DFT results

## SrBi<sub>2</sub>SnS<sub>6</sub> (space group R3)
r2SCAN+rVV10 results
average vibrational frequency of the strontium atoms: 115 cm-1
average vibrational frequency of the bismuth atoms: 73 cm-1
average vibrational frequency of the tin atoms: 129 cm-1
average vibrational frequency of the sulfur atoms: 206 cm-1

## AlCrW<sub>2</sub>O<sub>8</sub> (space group P2/c)
r2SCAN+U results
average vibrational frequency of the aluminum atoms: 391 cm-1
average vibrational frequency of the chromium atoms: 319 cm-1
average vibrational frequency of the tungsten atoms: 182 cm-1
average vibrational frequency of the oxygen atoms: 491 cm-1

## CrVO4-type vanadium(III) phosphate
r2SCAN+U results
average vibrational frequency of the vanadium atoms: 290 cm-1
average vibrational frequency of the phosphorus atoms: 639 cm-1
average vibrational frequency of the oxygen atoms: 532 cm-1

## double perovskite La<sub>2</sub>MnTiO<sub>6</sub>
r2SCAN+U results
average vibrational frequency of the lanthanum atoms: 126 cm-1
average vibrational frequency of the manganese atoms: 205 cm-1
average vibrational frequency of the titanium atoms: 313 cm-1
average vibrational frequency of the oxygen atoms: 376 cm-1

## CoScTe (space group F-43m)
r²SCAN results
average vibrational frequency of the cobalt atoms: 191 cm-1
average vibrational frequency of the scandium atoms: 230 cm-1
average vibrational frequency of the tellurium atoms: 147 cm-1

## Sc<sub>2</sub>VO<sub>5</sub> (space group P1)
r2SCAN+U results
average vibrational frequency of the scandium atoms: 273 cm-1
average vibrational frequency of the vanadium atoms: 327 cm-1
average vibrational frequency of the oxygen atoms: 441 cm-1

## SrPO<sub>3</sub>F (strontium monofluorophosphate) (space group P2<sub>1</sub>/c)
r²SCAN results
average vibrational frequency of the strontium atoms: 133 cm-1
average vibrational frequency of the phosphorus atoms: 640 cm-1
average vibrational frequency of the oxygen atoms: 495 cm-1
average vibrational frequency of the fluorine atoms: 343 cm-1

## KAlF4 (space group P21/m)
r²SCAN results
average vibrational frequency of the potassium atoms: 143 cm-1
average vibrational frequency of the aluminum atoms: 454 cm-1
average vibrational frequency of the fluorine atoms: 323 cm-1

## CsLuCdTe<sub>3</sub> (space group Cmcm)
r2SCAN+rVV10 results
average vibrational frequency of the cesium atoms: 53 cm-1
average vibrational frequency of the lutetium atoms: 83 cm-1
average vibrational frequency of the cadmium atoms: 102 cm-1
average vibrational frequency of the tellurium atoms: 99 cm-1

## Sr<sub>4</sub>CrTaO<sub>8</sub> (space group Cmmm)
r2SCAN+U results
average vibrational frequency of the strontium atoms: 137 cm-1
average vibrational frequency of the chromium atoms: 330 cm-1
average vibrational frequency of the tantalum atoms: 192 cm-1
average vibrational frequency of the oxygen atoms: 397 cm-1

## La<sub>3</sub>PtO<sub>7</sub> (space group Cmcm)
r²SCAN results
average vibrational frequency of the lanthanum atoms: 127 cm-1
average vibrational frequency of the platinum atoms: 188 cm-1
average vibrational frequency of the oxygen atoms: 371 cm-1

## BiAl2SbO8 (space group Cmmm, orthorhombic)
r²SCAN results
average vibrational frequency of the bismuth atoms: 167 cm-1
average vibrational frequency of the aluminum atoms: 378 cm-1
average vibrational frequency of the antimony atoms: 246 cm-1
average vibrational frequency of the oxygen atoms: 484 cm-1

## Ti<sub>3</sub>Sn<sub>7</sub>O<sub>20</sub> (space group Cmmm)
r²SCAN results
average vibrational frequency of the titanium atoms: 294 cm-1
average vibrational frequency of the tin atoms: 209 cm-1
average vibrational frequency of the oxygen atoms: 458 cm-1

## ZrTeSeS (space group P2<sub>1</sub>/m)
r2SCAN+rVV10 results
average vibrational frequency of the zirconium atoms: 166 cm-1
average vibrational frequency of the tellurium atoms: 104 cm-1
average vibrational frequency of the selenium atoms: 146 cm-1
average vibrational frequency of the sulfur atoms: 249 cm-1

## Sr3Ca5Te8 (space group R-3m)
r2SCAN+rVV10 results
average vibrational frequency of the strontium atoms: 112 cm-1
average vibrational frequency of the calcium atoms: 154 cm-1
average vibrational frequency of the tellurium atoms: 92 cm-1

## Y2Be2FeSi2O10 (space group P21/c)
r2SCAN+U results
average vibrational frequency of the yttrium atoms: 180 cm-1
average vibrational frequency of the beryllium atoms: 696 cm-1
average vibrational frequency of the iron atoms: 210 cm-1
average vibrational frequency of the silicon atoms: 593 cm-1
average vibrational frequency of the oxygen atoms: 503 cm-1

## Sr<sub>2</sub>PbF<sub>6</sub> (space group Immm)
r²SCAN results
average vibrational frequency of the strontium atoms: 145 cm-1
average vibrational frequency of the lead atoms: 82 cm-1
average vibrational frequency of the fluorine atoms: 232 cm-1

## yellow-phase CsSnI3 (space group Pnma)
r2SCAN+rVV10 results
average vibrational frequency of the cesium atoms: 52 cm-1
average vibrational frequency of the tin atoms: 78 cm-1
average vibrational frequency of the iodine atoms: 62 cm-1

## ordered K<sub>3</sub>OI<sub>0.5</sub>Br<sub>0.5</sub> (space group P4/mmm)
r2SCAN+rVV10 results
average vibrational frequency of the potassium atoms: 110 cm-1
average vibrational frequency of the oxygen atoms: 265 cm-1
average vibrational frequency of the iodine atoms: 58 cm-1
average vibrational frequency of the bromine atoms: 57 cm-1

## Ni<sub>3</sub>(PO<sub>4</sub>)<sub>2</sub>·8H<sub>2</sub>O (space group C2/m)
r2SCAN+U+rVV10 results
average vibrational frequency of the nickel atoms: 222 cm-1
average vibrational frequency of the hydrogen atoms: 1704 cm-1
average vibrational frequency of the phosphorus atoms: 636 cm-1
average vibrational frequency of the oxygen atoms: 477 cm-1

## Ag<sub>2</sub>SnTeSe<sub>2</sub> (space group Cmc2<sub>1</sub>)
r2SCAN+rVV10 results
average vibrational frequency of the silver atoms: 73 cm-1
average vibrational frequency of the tin atoms: 131 cm-1
average vibrational frequency of the tellurium atoms: 104 cm-1
average vibrational frequency of the selenium atoms: 142 cm-1

## CaCuN (space group P4<sub>2</sub>/mmc)
r²SCAN results
average vibrational frequency of the calcium atoms: 211 cm-1
average vibrational frequency of the copper atoms: 176 cm-1
average vibrational frequency of the nitrogen atoms: 431 cm-1

## Rb<sub>4</sub>HgBi<sub>2</sub> (space group R-3m)
r2SCAN+rVV10 results
average vibrational frequency of the rubidium atoms: 59 cm-1
average vibrational frequency of the mercury atoms: 63 cm-1
average vibrational frequency of the bismuth atoms: 59 cm-1

## full-Heusler LuPd<sub>2</sub>Sn
r²SCAN results
average vibrational frequency of the lutetium atoms: 104 cm-1
average vibrational frequency of the palladium atoms: 82 cm-1
average vibrational frequency of the tin atoms: 119 cm-1